| formula | case | theory | remark | result |
|---|---|---|---|---|
| In-Ga-Zn oxide (amorphous, 2:3:1 metal atomic ratio) | O atom (bonded to 2 In and 1 Ga; 2.99 Å from the defect) at an O vacancy holding one H (charge +1; as H on metal; the missing O was bonded to 2 In and 1 Ga; nearest metals Ga at 1.9 Å, In at 1.9 Å, In at 2.5 Å, Ga at 2.9 Å and Zn at 3.0 Å) | HSE06 on r2SCAN geometries | such values missed their lab check; a learned potential made the glass | nuclear quadrupole coupling constant C_Q of ¹⁷O 4.51 MHz |
| In-Ga-Zn oxide (amorphous, 1:2:1 metal atomic ratio) | O atom (bonded to 1 In, 2 Ga and 1 Zn; 3.01 Å from the defect) at an O vacancy holding one H (charge +1; as H on metal; the missing O was bonded to 1 In and 2 Ga; nearest metals Ga at 1.9 Å, In at 2.1 Å, Ga at 2.4 Å, Zn at 2.8 Å and In at 3.6 Å) | LAK on r2SCAN geometries | such values missed their lab check; a learned potential made the glass | nuclear quadrupole coupling constant C_Q of ¹⁷O -1.94 MHz |
| amorphous gallium-zinc oxide (1:1 Ga:Zn) | O atom (bonded to 2 Ga and 1 Zn; 2.94 Å from the defect) at interstitial H (charge -1; as H on metal; nearest metals Ga at 1.6 Å, Zn at 2.1 Å, Ga at 2.9 Å, Zn at 3.0 Å and Zn at 3.3 Å) | HSE06 on r2SCAN geometries | such values missed their lab check; a learned potential made the glass; usually not the lowest form at this charge | nuclear quadrupole coupling constant C_Q of ¹⁷O 5.93 MHz |
| amorphous indium-zinc oxide (2:1 In:Zn) | O atom (bonded to 2 In and 1 Zn; 3.03 Å from the defect) at interstitial H (charge -1; as H on metal; nearest metals Zn at 1.6 Å, Zn at 2.4 Å, In at 2.7 Å, In at 3.3 Å and In at 3.4 Å) | HSE06 on r2SCAN geometries | such values missed their lab check; a learned potential made the glass; usually not the lowest form at this charge | nuclear quadrupole coupling constant C_Q of ¹⁷O 5.32 MHz |
| amorphous indium-zinc oxide (1:3 In:Zn) | O atom (bonded to 4 Zn at 1.95 to 2.02 Å), sample 5, generated by quenching, no defect introduced | LAK on r2SCAN geometries | such values missed their lab check; a learned potential made the glass | nuclear quadrupole coupling constant C_Q of ¹⁷O -2.24 MHz |
| In-Ga-Zn oxide (amorphous, 1:3:6 metal atomic ratio) | O atom (bonded to 1 In, 1 Ga and 1 Zn; 3.30 Å from the defect) at an O vacancy (charge +2; the missing O was bonded to 4 Zn; nearest metals Zn at 2.1 Å, Zn at 2.6 Å, Zn at 2.8 Å, Zn at 2.9 Å and Ga at 3.5 Å) | HSE06 on r2SCAN geometries | such values missed their lab check; a learned potential made the glass | nuclear quadrupole coupling constant C_Q of ¹⁷O 5.32 MHz |
| amorphous indium-gallium oxide (2:1 In:Ga) | O atom (bonded to 2 In and 1 Ga; 3.85 Å from the defect) at interstitial H (charge -1; as a hydroxyl; nearest metals Ga at 2.4 Å, In at 2.5 Å, In at 2.7 Å, In at 2.9 Å and In at 3.0 Å) | r²SCAN | such values missed their lab check; a learned potential made the glass; the structure isn't a minimum in HSE06; it may ionize in a larger cell; metals trap two of the electrons, and in HSE06 such forms are almost never as stable as charge +1 | nuclear quadrupole coupling constant C_Q of ¹⁷O 4.86 MHz; η (EFG) 0.49 |
| amorphous In-Zn oxide (In:Zn = 1:5) | O atom (bonded to 2 In and 2 Zn at 1.96 to 2.35 Å), defect-free, quenched sample 6 | LAK on r2SCAN geometries | such values missed their lab check; a learned potential made the glass | nuclear quadrupole coupling constant C_Q of ¹⁷O -2.30 MHz |
| In-Ga-Zn oxide (amorphous, 1:1:4 metal atomic ratio) | O atom (bonded to 2 In and 2 Zn; 2.64 Å from the defect) at interstitial H (charge -1; as H on metal; nearest metals Zn at 1.6 Å, Zn at 1.7 Å, In at 2.9 Å, In at 2.9 Å and Zn at 3.0 Å) | LAK on r2SCAN geometries | such values missed their lab check; a learned potential made the glass; usually not the lowest form at this charge | nuclear quadrupole coupling constant C_Q of ¹⁷O -1.66 MHz |
| amorphous gallium-zinc oxide (1:2 Ga:Zn) | O atom (bonded to 2 Ga and 1 Zn; to 2 Ga and 2 Zn without the defect; 1.22 Å from the defect) at an O vacancy with one H 2.1 Å away (charge +1; as H on metal; the missing O was bonded to 3 Ga; the metals nearest to the vacant site are Ga at 1.9 Å, Ga at 2.2 Å, Ga at 2.4 Å, Zn at 2.6 Å and Zn at 2.7 Å) | HSE06 on r2SCAN geometries | such values missed their lab check; a learned potential made the glass | nuclear quadrupole coupling constant C_Q of ¹⁷O 5.10 MHz |
| In-Ga-Zn oxide (amorphous, 2:1:1 metal atomic ratio) | O atom (bonded to 2 In and 1 Ga; 2.88 Å from the defect) at an O vacancy holding one H (charge -1; as H on metal; the missing O was bonded to 1 In, 1 Ga and 1 Zn; nearest metals Ga at 1.5 Å, In at 1.9 Å, Zn at 2.4 Å, Ga at 3.4 Å and Ga at 3.6 Å) | HSE06 on r2SCAN geometries | such values missed their lab check; a learned potential made the glass; it may ionize in a larger cell; metals trap two of the electrons, and in HSE06 such forms are almost never as stable as charge +1 | nuclear quadrupole coupling constant C_Q of ¹⁷O 5.11 MHz |
| In-Ga-Zn oxide (amorphous, 1:4:1 metal atomic ratio) | O atom (bonded to 2 Ga and 1 Zn; to 2 Ga and 2 Zn without the defect; 3.24 Å from the defect) at interstitial H (charge -1; as a hydroxyl; nearest metals Zn at 2.7 Å, In at 2.7 Å, In at 3.1 Å, Zn at 3.2 Å and Ga at 3.3 Å) | HSE06 on r2SCAN geometries | such values missed their lab check; a learned potential made the glass; metals trap two of the electrons, and in HSE06 such forms are almost never as stable as charge +1; the sign means little, as η is near 1 | nuclear quadrupole coupling constant C_Q of ¹⁷O 5.04 MHz |